According to r²SCAN+rVV10, the (20-21) face of SnAu3KSi2Te6 in #149 has a γ_surf of 0.42 J/m2.
At the G₀W₀@r²SCAN level, InGe2Te4 in #166 (start: r²SCAN) shows a G0W0 electron lifetime at 2 eV of 13.9 fs, an electron IMFP at 2 eV (G0W0) of 5.6 nm, a hot-hole lifetime at 2 eV (G0W0) of 4.7 fs, a hole λ_inel (2 eV, G₀W₀) of 2.7 nm and an electron IMFP at 5 eV (G0W0) of 1.4 nm.
According to r2SCAN, CsAsO3 in #33 has a density of 3.88 g/cm3, an E_hull (compound itself excluded from the hull) of -18 meV/atom and a crystal binding energy relative to isolated atoms of 4.08 eV per atom.
According to r2SCAN, AlNaO2 in #61 has a formation energy of -2.80 eV per atom. In the lab, AlNaO2 (Pna21) shows a formation enthalpy of -1135.1 kJ/mol (298 K).
According to HSE06, Be2Si9S20 in #111 has a magnetic moment of 0.00 μ_B/atom.
According to r2SCAN, HfW2N4 in Pnnm has a mean atomic volume of 11.3 Å³/atom.
At the r²SCAN+rVV10 level, Tc2YSi in #63 shows a density of 7.12 g/cm3, an E_hull (compound itself excluded from the hull) of -46 meV/atom, a crystal binding energy relative to isolated atoms of 6.22 eV per atom and an electronic density of states at the Fermi level N(EF) of 0.50 per eV per atom.
At the r2SCAN level, the (001) surface of Ta2VRe2 in I4/mmm shows a γ_surf of 3.54 J/m2.